Calculations on Zn5HgS5Se [P3m1] with r²SCAN yield a Hill-averaged shear modulus G_H of 29.68 GPa, an E_Hill of 78.24 GPa, a second-order elastic constant C11 of 110.1 GPa, a second-order elastic constant C12 of 52.92 GPa and a second-order elastic constant C13 of 44.19 GPa. Calculations on ZnLaGe2 [P2_1/m] with GGA-PBEsol yield a V/N of 20.8 Å3/atom. With optB88-vdW, we obtain for Cu5MgS3Te3 [P3m1] an average DOS within approximately ±0.4 eV of the Fermi level of 0.701 states/eV per atom. With GAM, we obtain for carbon dioxide (CO2) [Cmce] (remark: doubtful: it includes the strain energy of another functional's geometry) a formation energy per atom of -1.30 eV per atom. Calculations on Ag5Y4Sr [P4/mmm] with GGA-PBEsol yield a formation energy per atom of -0.32 eV per atom. With r²SCAN, we obtain for HfSiC2 [P6_3mc] a V/N of 13.1 Å3/atom. With MACE-MPA-0+D3(BJ) (machine-learned potential), we obtain for TiHf2S4Se2 [Cm] ((001) in-plane biaxial strain of +0.5%) a strain energy per atom of 0.538 meV per atom and an average in-plane stress (tensile positive) of 0.795 GPa. Calculations on CH3Br [P2_1/c] with LDA (remark: doubtful) yield a reciprocal of the direction-averaged inverse hole effective mass of 3.086 m0. With GGA-PBEsol, we obtain for MnNa3Cl5 [I4/mcm] a reciprocal of the direction-averaged inverse hole effective mass of 2.490 m0 and a largest local magnetic moment (spin contribution) of 4.203 μB. Calculations on PdMg2 [Fm-3m] with rSCAN yield a calculated bandgap of 0.00 eV. With PBEsol+DMFT, we obtain for TiTa2CrN4 [R3m] a long-time d-shell moment in the paramagnet (maximum over sites) of 1.882 μB and a maximum instantaneous local moment of a d shell of 2.441 μB. Calculations on sodium hydrogen selenide (NaHSe) [P4/nmm] with HSE06+D3(BJ) yield a median optical excitation energy of 7.492 eV.